crystal	space group	system	functional	remark	result
cubic Si₃As₄	#215	keeping the Ge₃As₄ lattice	PET-OMat-S (machine-learned potential)	-	Voigt–Reuss–Hill shear modulus 39.85 GPa; isotropic Young's modulus in the Voigt–Reuss–Hill (VRH) scheme 88.59 GPa; stiffness matrix element C11 78.55 GPa; stiffness matrix element C12 17.74 GPa; stiffness matrix element C44 47.75 GPa; ν_VRH 0.112
tetragonal HfZrSr₂O₆	#99	-	SevenNet-l3i5 (machine-learned potential)	-	Voigt–Reuss–Hill shear modulus 65.92 GPa; isotropic Young's modulus in the Voigt–Reuss–Hill (VRH) scheme 171.7 GPa; E − E(Amm2) -0.34 meV atom⁻¹; ν_VRH 0.302; aggregate compressional wave velocity VP 6.139 km/s; shear sound speed (polycrystalline) 3.268 km/s
SnPbSi14	P-42m	-	PET-OMat-S (machine-learned potential)	-	Voigt–Reuss–Hill shear modulus 47.39 GPa; isotropic Young's modulus in the Voigt–Reuss–Hill (VRH) scheme 117.7 GPa; stiffness matrix element C11 122.7 GPa; stiffness matrix element C12 52.34 GPa; stiffness matrix element C13 52.72 GPa; stiffness matrix element C33 122.8 GPa
trigonal WSSe	#164	-	rev-vdW-DF2	-	Voigt–Reuss–Hill shear modulus 38.79 GPa; isotropic Young's modulus in the Voigt–Reuss–Hill (VRH) scheme 94.29 GPa; stiffness matrix element C11 216.7 GPa; stiffness matrix element C12 45.89 GPa; stiffness matrix element C13 11.39 GPa
orthorhombic Zn₂Hg₂PbS₅	#44	-	MACE-MPA-0 (machine-learned potential)	-	Voigt–Reuss–Hill shear modulus 11.97 GPa; isotropic Young's modulus in the Voigt–Reuss–Hill (VRH) scheme 32.95 GPa; ν_VRH 0.376; aggregate compressional wave velocity VP 3.184 km/s; shear sound speed (polycrystalline) 1.418 km/s; θD from elastic constants 162.7 K
wurtzite aluminum phosphide	-	-	GFN1-xTB (tight binding)	-	Voigt–Reuss–Hill shear modulus 37.06 GPa; isotropic Young's modulus in the Voigt–Reuss–Hill (VRH) scheme 94.31 GPa; stiffness matrix element C11 123.2 GPa; stiffness matrix element C12 48.67 GPa; stiffness matrix element C13 34.30 GPa; stiffness matrix element C33 141.1 GPa
trigonal AlGaY₆N₈	#156	-	MACE-MPA-0 (machine-learned potential)	-	Voigt–Reuss–Hill shear modulus 35.72 GPa; isotropic Young's modulus in the Voigt–Reuss–Hill (VRH) scheme 95.65 GPa; stiffness matrix element C11 148.6 GPa; stiffness matrix element C12 101.6 GPa; stiffness matrix element C13 82.82 GPa; stiffness matrix element C33 99.21 GPa
half-Heusler NiScSb	#216	-	PET-OMat-S (machine-learned potential)	-	Voigt–Reuss–Hill shear modulus 68.29 GPa; isotropic Young's modulus in the Voigt–Reuss–Hill (VRH) scheme 168.1 GPa; stiffness matrix element C11 198.5 GPa; stiffness matrix element C12 56.92 GPa; stiffness matrix element C44 66.66 GPa; ν_VRH 0.231
tetragonal Mg₅S₂Se₂Te	#119	-	PET-OMat-S (machine-learned potential)	-	Voigt–Reuss–Hill shear modulus 15.45 GPa; isotropic Young's modulus in the Voigt–Reuss–Hill (VRH) scheme 41.60 GPa; stiffness matrix element C11 71.91 GPa; stiffness matrix element C12 26.23 GPa; stiffness matrix element C13 39.67 GPa; stiffness matrix element C33 52.68 GPa
AlCl3	R-3c	-	AM05	-	Voigt–Reuss–Hill shear modulus 32.66 GPa; isotropic Young's modulus in the Voigt–Reuss–Hill (VRH) scheme 75.28 GPa; stiffness matrix element C11 67.08 GPa; stiffness matrix element C12 4.04 GPa; stiffness matrix element C13 24.55 GPa
monoclinic GeSi₇C₈	#6	-	PET-OMAD-S (machine-learned potential)	-	Voigt–Reuss–Hill shear modulus 171.2 GPa; isotropic Young's modulus in the Voigt–Reuss–Hill (VRH) scheme 403.3 GPa; ν_VRH 0.178; Vickers hardness (empirical model) 25.84 GPa; aggregate compressional wave velocity VP 11.02 km/s; shear sound speed (polycrystalline) 6.897 km/s
tetragonal PtCo₄Fe₅	#123	-	EAM (force field)	doubtful: it relaxed to a cell whose proportions differ from the given one's by over 8%	Voigt–Reuss–Hill shear modulus 73.66 GPa; isotropic Young's modulus in the Voigt–Reuss–Hill (VRH) scheme 197.2 GPa; stiffness matrix element C11 250.1 GPa; stiffness matrix element C12 188.0 GPa; stiffness matrix element C13 180.9 GPa; stiffness matrix element C33 236.8 GPa
monoclinic InCu₂ScO₄	#12	-	DFT (LDA)	-	Voigt–Reuss–Hill shear modulus 39.87 GPa; isotropic Young's modulus in the Voigt–Reuss–Hill (VRH) scheme 109.9 GPa; ν_VRH 0.378; aggregate compressional wave velocity VP 5.997 km/s; shear sound speed (polycrystalline) 2.655 km/s
tetragonal Cd₂SSe	#123	-	r2SCAN+rVV10	-	Voigt–Reuss–Hill shear modulus 37.87 GPa; isotropic Young's modulus in the Voigt–Reuss–Hill (VRH) scheme 98.05 GPa; ν_VRH 0.295
trigonal CoMgO₂	#156	-	PET-OMat-S (machine-learned potential)	not the ground state	Voigt–Reuss–Hill shear modulus 36.19 GPa; isotropic Young's modulus in the Voigt–Reuss–Hill (VRH) scheme 98.72 GPa; stiffness matrix element C11 179.7 GPa; stiffness matrix element C12 107.9 GPa; stiffness matrix element C13 92.98 GPa; stiffness matrix element C33 149.2 GPa
orthorhombic Mg₄SiGe₃	#38	-	PET-OMat-S (machine-learned potential)	-	Voigt–Reuss–Hill shear modulus 17.65 GPa; isotropic Young's modulus in the Voigt–Reuss–Hill (VRH) scheme 47.15 GPa
rhombohedral Zr₅C₂N₃	#166	-	PET-MAD-S 1.6 (machine-learned potential)	-	Voigt–Reuss–Hill shear modulus 152.8 GPa; isotropic Young's modulus in the Voigt–Reuss–Hill (VRH) scheme 371.0 GPa; stiffness matrix element C11 413.9 GPa; stiffness matrix element C12 109.4 GPa; stiffness matrix element C13 128.3 GPa; stiffness matrix element C33 385.6 GPa
WP	I41md	-	DFT-PBE	doubtful: differences from other cells or methods may come from unequal k-meshes, smearings or other settings	Voigt–Reuss–Hill shear modulus 120.5 GPa; isotropic Young's modulus in the Voigt–Reuss–Hill (VRH) scheme 309.9 GPa; stiffness matrix element C11 412.3 GPa; stiffness matrix element C12 180.6 GPa; stiffness matrix element C13 168.9 GPa; stiffness matrix element C33 328.4 GPa
hexagonal TaScC₂	#194	-	PET-OMat-S (machine-learned potential)	-	Voigt–Reuss–Hill shear modulus 120.8 GPa; isotropic Young's modulus in the Voigt–Reuss–Hill (VRH) scheme 306.0 GPa; stiffness matrix element C11 403.6 GPa; stiffness matrix element C12 110.1 GPa; stiffness matrix element C13 153.0 GPa; stiffness matrix element C33 329.4 GPa
YGaN2	P3m1	-	MACE-MPA-0 (machine-learned potential)	-	Voigt–Reuss–Hill shear modulus 35.28 GPa; isotropic Young's modulus in the Voigt–Reuss–Hill (VRH) scheme 94.30 GPa; stiffness matrix element C11 136.8 GPa; stiffness matrix element C12 70.27 GPa; stiffness matrix element C13 77.99 GPa; stiffness matrix element C33 139.6 GPa
orthorhombic Zn₂CdMgS₄	#38	-	SevenNet-l3i5 (machine-learned potential)	-	Voigt–Reuss–Hill shear modulus 15.98 GPa; isotropic Young's modulus in the Voigt–Reuss–Hill (VRH) scheme 43.62 GPa
monoclinic PdPtTe₄	#10	-	PET-MAD-S 1.6 (machine-learned potential)	-	Voigt–Reuss–Hill shear modulus 22.80 GPa; isotropic Young's modulus in the Voigt–Reuss–Hill (VRH) scheme 57.25 GPa; ν_VRH 0.255; aggregate compressional wave velocity VP 2.825 km/s; shear sound speed (polycrystalline) 1.619 km/s; θD from elastic constants 181.2 K
GaAlNP	P3m1	-	DFT-PBE	-	Voigt–Reuss–Hill shear modulus 50.27 GPa; isotropic Young's modulus in the Voigt–Reuss–Hill (VRH) scheme 128.7 GPa; stiffness matrix element C11 151.3 GPa; stiffness matrix element C12 70.68 GPa; stiffness matrix element C13 51.64 GPa; stiffness matrix element C33 234.3 GPa
rhombohedral Al₇P₃As₂Sb₂	#160	-	DFT-PBEsol	-	Voigt–Reuss–Hill shear modulus 37.49 GPa; isotropic Young's modulus in the Voigt–Reuss–Hill (VRH) scheme 95.46 GPa; stiffness matrix element C11 126.6 GPa; stiffness matrix element C12 44.07 GPa; stiffness matrix element C13 37.71 GPa